First-principles data

When In3Ga2AlP6 in P3m1 (under biaxial strain of +2.4% in the (0001) plane) is calculated with PET-MAD-S 1.6+D3(BJ) (machine-learned potential), the volume is 23 Å^3/atom.

When CoZrP2 in P4/nmm (+1% [001] uniaxial strain) is calculated with MACE-MPA-0 (machine-learned potential), the E_strained − E_unstrained is 0.622 meV/atom and the uniaxial tensile stress (negative in compression) is 1.446 GPa.

We ran PBEsol on a freestanding sheet of Sb2SeTe2 (in-plane εxx = εyy = +0.5%) (remark: doubtful) and found that its CBM depth below vacuum is 4.7 eV.

We ran LDA on alpha-tin monoxide in P4/nmm (starting from the P4/nmm structure) and found that its DOS within ~0.4 eV of EF is 0.057 states/eV per atom.

We ran HSE06@PBE on BaAg2GeS4 in I-42m (under biaxial strain of +1% in the (001) plane) and found that its calculated Eg is 1.5 eV. Measurements on unstrained BaAg2GeS4 (tetragonal, I-42m) find a band gap of 2.12 eV.

When a freestanding sheet of MgB2H8 is calculated with r2SCAN, the ionisation energy is 9.0 eV.

We ran PBEsol on Sr2TiFeO6 in P4/mmm (lattice parameters set to Sr2RuFeO6 values) and found that its DOS within ~0.2 eV of EF is 0.189 states/eV per atom, its spin polarization around the Fermi energy is -48.66 % and its highest spin magnetic moment among all atomic sites is 2.586 Bohr magnetons.

When Sn2GeSiO8 in C2 (+3% uniaxial strain along [100]) is calculated with RPBE, the volume is 17 Å^3/atom.